With HSE, we obtain for the O3-NaTiS2 (11-20) surface (t_film = 6.9 Å) (remark: doubtful) a theoretical band gap of 0.3 eV.

Calculations on a Ga-on-Si substitution (site 3 of 3) in Sr2Pd3ZnSi4 [C222] (1 out of 12) with HSE yield a substitution energy of -0.1 eV.